With LAK on r²SCAN geometries, we obtain for a Zn atom (bonded to 4 O; to 5 O without the defect; 2.36 Å from the defect) at an O vacancy (charge +2; the missing O was bonded to 3 In and 1 Zn; nearest metals In at 2.2 Å, Zn at 2.4 Å, In at 2.4 Å, In at 2.5 Å and Zn at 2.8 Å) in amorphous multicomponent oxide with In, Ga and Zn cations in a mole ratio of 2:1:3 (remark: such values missed their lab check; a learned potential made the glass) a C_Q (e²qQ/h) of ⁶⁷Zn of -19.9 MHz. Calculations on an ordered monolayer of the phosphonic acid C2H7O3P (R-PO(OH)2 → RPO3H* + ½ H2, R = ethyl) on bare (111)-oriented silver surface (4.63 molecules per square nanometre, with 1 in the computational cell) with r²SCAN+rVV10 on rev-vdW-DF2 geometries (remark: not checked against measurements) yield an average reaction energy per adsorbate (uncoated surface and gas as reference, negative = favourable) of -1.43 eV and a work function of the bare surface of 4.53 eV.